gas-phase dissociation PhPO3H2 → C6H6O2P (SMILES O=[P](O)c1ccccc1) + OH, parent molecule: phenylphosphonic acid / CCSD(T)//ωB97X-D3(BJ) (remark: not checked against measurements) / bond dissociation energy D_0 5.09 eV
α-cristobalite SiO2(101) slab with single (Q3) silanols at a coverage of 4.9 nm⁻², O atom (in C5H15N2O3Sn; bonded to 2 O) of the adsorbed product of the step O-SnMe(NMe2)2* + O3 → O-Sn(NMe2)2(OOOMe)* (earlier: SnMe(NMe2)3 binds at O-H and loses NMe2 as HNMe2), coverage 0.61 per nm² / r2SCAN+rVV10 (remark: the product may have lower forms) / shortest O–O bond length 1.43 Å / largest bond length d(O–O) 1.44 Å / Δz above the uppermost heavy atom of the adsorbate-free surface 3.0 Å
zinc-blende GaAs in F-43m, Zr on Ga's site, neutral, 1 unpaired electron, 1e20 defects/cm³ / HSE06 (partly with r2SCAN force constants) + T-matrix and Boltzmann transport (remark: the same calculation in r2SCAN missed its lab check; leaves out scattering by the defect's spin or reorientation; from a small supercell, whose images affect the defect strongly) / mean phonon scattering rate at 0.5 THz due solely to defect-induced IFC changes 0.59 ns⁻¹ / mean phonon scattering rate at 1 THz due solely to defect-induced IFC changes 26 ns⁻¹ / mean phonon scattering rate at 1.5 THz due solely to defect-induced IFC changes 110 ns⁻¹ / mean phonon scattering rate at 2 THz due solely to defect-induced IFC changes 120 ns⁻¹ / mean phonon scattering rate at 3 THz due solely to defect-induced IFC changes 42 ns⁻¹ / mean phonon scattering rate at 4 THz due solely to defect-induced IFC changes 3.9 ns⁻¹
amorphous In-Ga-Zn oxide (In:Ga:Zn = 1:1:2), O atom (neighbours Ga at 1.76 Å (which has 3 O), Zn at 1.97 Å (4 O), Zn at 2.02 Å (5 O); 2.72 Å from the defect) at an O vacancy holding one H (charge +1; as H on metal; the missing O was bonded to 2 Ga and 1 Zn; nearest metals Ga at 1.7 Å, Zn at 2.1 Å, Ga at 2.4 Å, Zn at 3.5 Å and Zn at 3.6 Å) / r2SCAN (remark: such values missed their lab check; a learned potential made the glass) / C_Q(¹⁷O) -4.20 MHz / ηQ 0.25
glassy Al3O3N, reaction Al-O + NH3 → Al-NH2 + H-O of one molecule with one Al-O bond, at one 1.86 Å bond picked as typical, with the attacked Al bonded to 5 O and 1 N, and the leaving O to 3 Al at angles of 129° and 140° to the bond / r2SCAN+rVV10 (remark: this method missed its lab check on reaction energies; a learned potential made the glass; other bonds change too; the search is unsure in glasses with a metal; includes a lasting rearrangement of the glass) / ΔrG at 25 °C and gas partial pressures of 1 bar each 3.02 eV / ΔrG at 400 °C and gas partial pressures of 1 bar each 3.73 eV / ΔrG at 900 °C and gas partial pressures of 1 bar each 4.64 eV
amorphous In-Ga-Zn-O (In:Ga:Zn = 1:3:6), In atom (bonded to 5 O; 2.81 Å from the defect) at an O vacancy holding two H (charge 0; as two H on metals; the missing O was bonded to 3 In and 1 Zn; nearest metals Zn at 2.3 Å, In at 2.3 Å, In at 2.4 Å, In at 2.5 Å and In at 3.0 Å) / HSE06 on r2SCAN geometries (remark: such values missed their lab check, which had only other elements; a learned potential made the glass) / ¹¹⁵In quadrupole coupling C_Q (eQV_zz/h) -167 MHz
amorphous In-Ga oxide (In:Ga = 3:1), O atom (neighbours Ga at 1.87 Å (which has 5 O), In at 2.23 Å (6 O), In at 2.27 Å (6 O), In at 2.53 Å (4 O); 2.65 Å from the defect) at an O vacancy holding one H (charge 0; as H on metal; the missing O was bonded to 2 In and 1 Ga; nearest metals In at 2.0 Å, Ga at 2.2 Å, Ga at 2.9 Å, In at 3.3 Å and In at 3.6 Å) / LAK on r2SCAN geometries (remark: not checked against measurements; a learned potential made the glass; it may ionize in a larger cell; this form is never the stable one in HSE06) / ¹⁷O isotropic hyperfine coupling constant -82.0 MHz / ¹⁷O hyperfine coupling Axx (smallest-magnitude principal value) -74.0 MHz / ¹⁷O hyperfine coupling Ayy (intermediate-magnitude principal value) -74.0 MHz / ¹⁷O hyperfine coupling Azz (largest-magnitude principal value) -100 MHz
rhenium in place of an nickel atom in amorphous Ni50Zr50, mean over sites / r2SCAN (remark: not checked against measurements; a learned potential made the glass; only 1 site gave a value; sites were chosen for an easy hop of the host's atom) / impurity–vacancy binding energy with a neighboring V_Ni (positive values mean attraction) -0.13 eV / ΔE‡ for the hop into a neighboring Ni vacancy 0.75 eV
Ge4Se3S in P-1, Ag on Ge's site, an ordered alloy, on the 2i site with 1 S + 2 Se neighbours at a mean 2.53 Å / r2SCAN+rVV10 with HSE06 band edges (remark: a further charge may be stable; this method missed its lab check) / highest thermodynamically stable charge state 0.00 e
InAs in F-43m, in shear on (001) along [100], other stresses relaxed / r2SCAN / bond distance r_In–As (bond with the largest elongation, shear strain 0%) 2.646 Å / bond distance r_In–As (bond with the largest elongation, shear strain 1.4%) 2.650 Å / bond distance r_In–As (bond with the largest elongation, shear strain 3.5%) 2.657 Å / bond distance r_In–As (bond with the largest elongation, shear strain 7%) 2.670 Å / bond distance r_In–As (bond with the largest elongation, shear strain 10.5%) 2.685 Å / bond distance r_In–As (bond with the largest elongation, shear strain 14%) 2.702 Å
bare, unpassivated (10-10) AlN, surface Al atom (bonded to 4 N, and to W of the adsorbate; 1.1 Å below the adsorbate-free surface's top heavy atom) beside reacted W(NtBu)2(NMe2)2 (split into C10H24N3W (on Al and N) and C2H6N (on Al)), coverage 0.59 per nm² / r2SCAN ΔSCF on r2SCAN+rVV10 geometries (remark: its lab check passed, but had no case like this; other products may be lower) / binding energy offset of the aluminum 2p3/2 photoemission peak from the substrate's own peak 0.15 eV / Al 2p3/2 core-level shift excluding final-state screening, relative to the same line of the substrate 0.24 eV / screening component of the substrate-referenced aluminum 2p3/2 binding-energy shift -0.09 eV
alpha-Al2O3, Li substituting for Al, net spin 1 μB at charge +1 and 0 μB at charge 0 / DD-r2SCAN (remark: from an extrapolated curve; such barriers missed their lab check, and real ones can be far lower) / classical hole capture barrier at charge 0 from the configuration coordinate diagram 0.02 eV